{"formula": "Cu3InSe4", "sg": "I-42m", "case": "(100) surface, 14.0 Å film", "xc": "r²SCAN", "γ_surf [J m⁻²]": 0.8}